When L12 TaIr3 (Pm-3m) ((001) top surface, current along [100], single crystal with fully diffuse surfaces) is calculated with r2SCAN + a Boltzmann size-effect model (remark: not checked against measurements; its bulk resistivity comes from a calculation that missed its lab check), the thin-film resistivity at 295 K (5 nm thick) is 21.1 μΩ cm, the thin-film resistivity at 295 K (10 nm thick) is 14.9 μΩ cm and the thin-film resistivity at 295 K (20 nm thick) is 11.4 μΩ cm. When CrB-type ScSi (Cmcm) (J ⟂ [001] within the (110) surface plane, single crystal, Fuchs-Sondheimer-type diffuse surfaces with p = 0) is calculated with r2SCAN + a Boltzmann size-effect model (remark: not checked against measurements; its bulk resistivity comes from a calculation that missed its lab check), the thin-film resistivity at 295 K (5 nm thick) is 55.2 μΩ cm, the thin-film resistivity at 295 K (10 nm thick) is 44.1 μΩ cm and the thin-film resistivity at 295 K (20 nm thick) is 38.2 μΩ cm. When hexagonal LuRh3B2 (P6/mmm) (J ⟂ [11-20] within the (0001) surface plane, single crystal, Fuchs-Sondheimer-type diffuse surfaces with p = 0) is calculated with r2SCAN + a Boltzmann size-effect model (remark: not checked against measurements; its bulk resistivity comes from a calculation that missed its lab check), the thin-film resistivity at 295 K (5 nm thick) is 144 μΩ cm, the thin-film resistivity at 295 K (10 nm thick) is 116 μΩ cm and the thin-film resistivity at 295 K (20 nm thick) is 102 μΩ cm. We ran r2SCAN + a Boltzmann size-effect model on 6R-CaSi2 (J ⟂ [11-20] within the (0001) surface plane, single crystal, Fuchs-Sondheimer-type diffuse surfaces with p = 0) (remark: not checked against measurements; its bulk resistivity comes from a calculation that missed its lab check) and found that its thin-film resistivity at 295 K (5 nm thick) is 42.8 μΩ cm, its thin-film resistivity at 295 K (10 nm thick) is 35.9 μΩ cm and its thin-film resistivity at 295 K (20 nm thick) is 31.9 μΩ cm. When tetragonal YC2 (I4/mmm) (J ⟂ [100] within the (001) surface plane, single crystal, Fuchs-Sondheimer-type diffuse surfaces with p = 0) is calculated with r2SCAN + a Boltzmann size-effect model (remark: not checked against measurements; its bulk resistivity comes from a calculation that missed its lab check), the thin-film resistivity at 295 K (5 nm thick) is 30.4 μΩ cm, the thin-film resistivity at 295 K (10 nm thick) is 24.0 μΩ cm and the thin-film resistivity at 295 K (20 nm thick) is 20.6 μΩ cm. When CaCu5-type SrCu5 (P6/mmm) (J ⟂ [0001] within the (11-20) surface plane, single crystal, Fuchs-Sondheimer-type diffuse surfaces with p = 0) is calculated with r2SCAN + a Boltzmann size-effect model (remark: not checked against measurements; its bulk resistivity comes from a calculation that missed its lab check), the thin-film resistivity at 295 K (5 nm thick) is 31.7 μΩ cm, the thin-film resistivity at 295 K (10 nm thick) is 22.7 μΩ cm and the thin-film resistivity at 295 K (20 nm thick) is 17.9 μΩ cm. We ran r2SCAN + a Boltzmann size-effect model on tetragonal CaCu2Ge2 (I4/mmm) (monocrystalline with (101) top facet, current flow along [010], zero surface specularity) (remark: not checked against measurements; its bulk resistivity comes from a calculation that missed its lab check) and found that its thin-film resistivity at 295 K (5 nm thick) is 26.4 μΩ cm, its thin-film resistivity at 295 K (10 nm thick) is 19.2 μΩ cm and its thin-film resistivity at 295 K (20 nm thick) is 15.3 μΩ cm. When WRh3 (P63/mmc) ((10-10) top surface, current along [0001], single crystal with fully diffuse surfaces) is calculated with r2SCAN + a Boltzmann size-effect model (remark: not checked against measurements; its bulk resistivity comes from a calculation that missed its lab check), the thin-film resistivity at 295 K (5 nm thick) is 23.6 μΩ cm, the thin-film resistivity at 295 K (10 nm thick) is 21.4 μΩ cm and the thin-film resistivity at 295 K (20 nm thick) is 20.1 μΩ cm. When orthorhombic TiNi2Cu (Pmmn) ((111) top surface, in-plane current perpendicular to [10-1], single crystal, fully diffuse surfaces, setting with a < b) is calculated with r2SCAN + a Boltzmann size-effect model (remark: not checked against measurements; its bulk resistivity comes from a calculation that missed its lab check), the thin-film resistivity at 295 K (5 nm thick) is 25.3 μΩ cm, the thin-film resistivity at 295 K (10 nm thick) is 19.7 μΩ cm and the thin-film resistivity at 295 K (20 nm thick) is 16.8 μΩ cm. When Cu2Cd Laves phase (P63/mmc) ((0001) top surface, current in that plane and perpendicular to [11-20], single crystal with fully diffuse surfaces) is calculated with r2SCAN + a Boltzmann size-effect model (remark: not checked against measurements; its bulk resistivity comes from a calculation that missed its lab check), the thin-film resistivity at 295 K (5 nm thick) is 11.7 μΩ cm, the thin-film resistivity at 295 K (10 nm thick) is 9.15 μΩ cm and the thin-film resistivity at 295 K (20 nm thick) is 7.74 μΩ cm. We ran r2SCAN + a Boltzmann size-effect model on tetragonal Al4Ca (I4/mmm) (orientation-averaged, single crystal, diffuse surface scattering (p = 0)) (remark: not checked against measurements; its bulk resistivity comes from a calculation that missed its lab check) and found that its thin-film resistivity at 295 K (5 nm thick) is 51.8 μΩ cm, its thin-film resistivity at 295 K (10 nm thick) is 40.1 μΩ cm, its thin-film resistivity at 295 K (20 nm thick) is 33.9 μΩ cm and its thin-film resistivity at 295 K (50 nm thick) is 30.2 μΩ cm. When cubic Laves phase Al2Y (monocrystalline with (001) top facet, current flow along [110], zero surface specularity) is calculated with r2SCAN + a Boltzmann size-effect model (remark: not checked against measurements; its bulk resistivity comes from a calculation that missed its lab check), the thin-film resistivity at 295 K (5 nm thick) is 45.3 μΩ cm, the thin-film resistivity at 295 K (10 nm thick) is 37.2 μΩ cm and the thin-film resistivity at 295 K (20 nm thick) is 32.6 μΩ cm. When alpha-Ti (P63/mmc) (orientation-averaged, single crystal, diffuse surface scattering (p = 0)) is calculated with PBEsol + a Boltzmann size-effect model (remark: the lattice has imaginary phonons at 295 K in one or more functionals), the thin-film resistivity at 295 K (5 nm thick) is 59.6 μΩ cm, the thin-film resistivity at 295 K (10 nm thick) is 53.7 μΩ cm, the thin-film resistivity at 295 K (20 nm thick) is 50.9 μΩ cm and the thin-film resistivity at 295 K (50 nm thick) is 49.3 μΩ cm. We ran r2SCAN + a Boltzmann size-effect model on trigonal Pt2Al3 (P-3m1) (monocrystalline with (10-11) top facet, current flow along [-12-10], zero surface specularity) (remark: not checked against measurements; its bulk resistivity comes from a calculation that missed its lab check) and found that its thin-film resistivity at 295 K (5 nm thick) is 16.1 μΩ cm, its thin-film resistivity at 295 K (10 nm thick) is 11.2 μΩ cm and its thin-film resistivity at 295 K (20 nm thick) is 8.30 μΩ cm. We ran r2SCAN + a Boltzmann size-effect model on α-LiBi (monocrystalline with (111) top facet, current flow along [1-10], zero surface specularity) (remark: not checked against measurements; its bulk resistivity comes from a calculation that missed its lab check) and found that its thin-film resistivity at 295 K (5 nm thick) is 24.5 μΩ cm, its thin-film resistivity at 295 K (10 nm thick) is 16.6 μΩ cm and its thin-film resistivity at 295 K (20 nm thick) is 12.8 μΩ cm. We ran r2SCAN + a Boltzmann size-effect model on tetragonal WSi2 (I4/mmm) (monocrystalline with (100) top facet, current flow along [010], zero surface specularity) (remark: not checked against measurements; its bulk resistivity comes from a calculation that missed its lab check) and found that its thin-film resistivity at 295 K (5 nm thick) is 53.9 μΩ cm, its thin-film resistivity at 295 K (10 nm thick) is 36.1 μΩ cm and its thin-film resistivity at 295 K (20 nm thick) is 25.8 μΩ cm. We ran r2SCAN + a Boltzmann size-effect model on D022 Al3V (I4/mmm) (averaged over orientations, single crystal with fully diffuse surfaces, D022 structure) (remark: not checked against measurements; its bulk resistivity comes from a calculation that missed its lab check) and found that its thin-film resistivity at 295 K (5 nm thick) is 131 μΩ cm, its thin-film resistivity at 295 K (10 nm thick) is 89.4 μΩ cm, its thin-film resistivity at 295 K (20 nm thick) is 64.8 μΩ cm and its thin-film resistivity at 295 K (50 nm thick) is 47.1 μΩ cm. We ran PBEsol + a Boltzmann size-effect model on Mg2Ni3Si Laves phase (orientation-averaged, single crystal, diffuse surface scattering (p = 0)) (remark: not checked against measurements; its bulk resistivity comes from a calculation that missed its lab check) and found that its thin-film resistivity at 295 K (5 nm thick) is 43.6 μΩ cm, its thin-film resistivity at 295 K (10 nm thick) is 31.5 μΩ cm, its thin-film resistivity at 295 K (20 nm thick) is 24.9 μΩ cm and its thin-film resistivity at 295 K (50 nm thick) is 20.8 μΩ cm. We ran r2SCAN + a Boltzmann size-effect model on trigonal NiCuSb2 (P-3m1) (J ⟂ [11-20] within the (0001) surface plane, single crystal, Fuchs-Sondheimer-type diffuse surfaces with p = 0) (remark: not checked against measurements; its bulk resistivity comes from a calculation that missed its lab check) and found that its thin-film resistivity at 295 K (5 nm thick) is 18.3 μΩ cm, its thin-film resistivity at 295 K (10 nm thick) is 13.2 μΩ cm and its thin-film resistivity at 295 K (20 nm thick) is 10.5 μΩ cm. When orthorhombic Ni2Si (Pnma) (J ⟂ [100] within the (010) surface plane, single crystal, Fuchs-Sondheimer-type diffuse surfaces with p = 0) is calculated with r2SCAN + a Boltzmann size-effect model (remark: not checked against measurements; its bulk resistivity comes from a calculation that missed its lab check), the thin-film resistivity at 295 K (5 nm thick) is 32.0 μΩ cm, the thin-film resistivity at 295 K (10 nm thick) is 26.2 μΩ cm and the thin-film resistivity at 295 K (20 nm thick) is 23.2 μΩ cm. When trigonal Pd2In3 (P-3m1) (monocrystalline with (10-11) top facet, current flow along [-12-10], zero surface specularity) is calculated with r2SCAN + a Boltzmann size-effect model (remark: not checked against measurements; its bulk resistivity comes from a calculation that missed its lab check), the thin-film resistivity at 295 K (5 nm thick) is 20.3 μΩ cm, the thin-film resistivity at 295 K (10 nm thick) is 14.3 μΩ cm and the thin-film resistivity at 295 K (20 nm thick) is 10.9 μΩ cm. When AlB2-type ScB2 (P6/mmm) (J ⟂ [-12-10] within the (10-11) surface plane, single crystal, Fuchs-Sondheimer-type diffuse surfaces with p = 0) is calculated with r2SCAN + a Boltzmann size-effect model (remark: not checked against measurements; its bulk resistivity comes from a calculation that missed its lab check), the thin-film resistivity at 295 K (5 nm thick) is 19.3 μΩ cm, the thin-film resistivity at 295 K (10 nm thick) is 14.3 μΩ cm and the thin-film resistivity at 295 K (20 nm thick) is 11.5 μΩ cm. We ran r2SCAN + a Boltzmann size-effect model on Cr3Si-type Mo3Al (J ⟂ [001] within the (110) surface plane, single crystal, Fuchs-Sondheimer-type diffuse surfaces with p = 0) (remark: not checked against measurements; its bulk resistivity comes from a calculation that missed its lab check) and found that its thin-film resistivity at 295 K (5 nm thick) is 27.4 μΩ cm, its thin-film resistivity at 295 K (10 nm thick) is 24.4 μΩ cm and its thin-film resistivity at 295 K (20 nm thick) is 22.8 μΩ cm. We ran r2SCAN + a Boltzmann size-effect model on hexagonal Ta3AlC2 (P63/mmc) (J ⟂ [11-20] within the (0001) surface plane, single crystal, Fuchs-Sondheimer-type diffuse surfaces with p = 0) (remark: not checked against measurements; its bulk resistivity comes from a calculation that missed its lab check) and found that its thin-film resistivity at 295 K (5 nm thick) is 65.6 μΩ cm, its thin-film resistivity at 295 K (10 nm thick) is 47.6 μΩ cm and its thin-film resistivity at 295 K (20 nm thick) is 36.7 μΩ cm. When B19 AuCd (Pmma) (monocrystalline with (100) top facet, current flow along [010], zero surface specularity) is calculated with r2SCAN + a Boltzmann size-effect model (remark: not checked against measurements; its bulk resistivity comes from a calculation that missed its lab check), the thin-film resistivity at 295 K (5 nm thick) is 15.1 μΩ cm, the thin-film resistivity at 295 K (10 nm thick) is 12.2 μΩ cm and the thin-film resistivity at 295 K (20 nm thick) is 10.3 μΩ cm. When L21 LuCu2In (monocrystalline with (001) top facet, current flow along [110], zero surface specularity) is calculated with r2SCAN + a Boltzmann size-effect model (remark: not checked against measurements; its bulk resistivity comes from a calculation that missed its lab check), the thin-film resistivity at 295 K (5 nm thick) is 24.5 μΩ cm, the thin-film resistivity at 295 K (10 nm thick) is 19.4 μΩ cm and the thin-film resistivity at 295 K (20 nm thick) is 16.6 μΩ cm. We ran r2SCAN + a Boltzmann size-effect model on D019 Al3Y (J ⟂ [0001] within the (10-10) surface plane, single crystal, Fuchs-Sondheimer-type diffuse surfaces with p = 0) (remark: not checked against measurements; its bulk resistivity comes from a calculation that missed its lab check) and found that its thin-film resistivity at 295 K (5 nm thick) is 40.7 μΩ cm, its thin-film resistivity at 295 K (10 nm thick) is 32.5 μΩ cm and its thin-film resistivity at 295 K (20 nm thick) is 27.8 μΩ cm. When fcc Li (orientation-averaged, single crystal, diffuse surface scattering (p = 0)) is calculated with PBEsol + a Boltzmann size-effect model, the thin-film resistivity at 295 K (5 nm thick) is 19.1 μΩ cm, the thin-film resistivity at 295 K (10 nm thick) is 14.5 μΩ cm, the thin-film resistivity at 295 K (20 nm thick) is 12.0 μΩ cm and the thin-film resistivity at 295 K (50 nm thick) is 10.6 μΩ cm. We ran r2SCAN + a Boltzmann size-effect model on NiAs-type PtPb (monocrystalline with (0001) top facet, current flow along [11-20], zero surface specularity) (remark: not checked against measurements; its bulk resistivity comes from a calculation that missed its lab check) and found that its thin-film resistivity at 295 K (5 nm thick) is 22.5 μΩ cm, its thin-film resistivity at 295 K (10 nm thick) is 17.9 μΩ cm and its thin-film resistivity at 295 K (20 nm thick) is 15.7 μΩ cm. When orthorhombic Ni3Sn (Pmmn) ((010) top surface, in-plane current perpendicular to [100], single crystal, fully diffuse surfaces, setting with a < b) is calculated with r2SCAN + a Boltzmann size-effect model (remark: not checked against measurements; its bulk resistivity comes from a calculation that missed its lab check), the thin-film resistivity at 295 K (5 nm thick) is 19.7 μΩ cm, the thin-film resistivity at 295 K (10 nm thick) is 13.7 μΩ cm and the thin-film resistivity at 295 K (20 nm thick) is 10.5 μΩ cm. When CsCl-type MgAg (J ⟂ [10-1] within the (111) surface plane, single crystal, Fuchs-Sondheimer-type diffuse surfaces with p = 0) is calculated with r2SCAN + a Boltzmann size-effect model (remark: not checked against measurements; its bulk resistivity comes from a calculation that missed its lab check), the thin-film resistivity at 295 K (5 nm thick) is 14.2 μΩ cm, the thin-film resistivity at 295 K (10 nm thick) is 9.13 μΩ cm and the thin-film resistivity at 295 K (20 nm thick) is 6.37 μΩ cm. We ran RPBE + a Boltzmann size-effect model on orthorhombic V3B4 (Immm) (orientation-averaged, single crystal, diffuse surface scattering (p = 0)) (remark: not checked against measurements; its bulk resistivity comes from a calculation that missed its lab check) and found that its thin-film resistivity at 295 K (5 nm thick) is 19.7 μΩ cm, its thin-film resistivity at 295 K (10 nm thick) is 15.2 μΩ cm, its thin-film resistivity at 295 K (20 nm thick) is 12.9 μΩ cm and its thin-film resistivity at 295 K (50 nm thick) is 11.5 μΩ cm.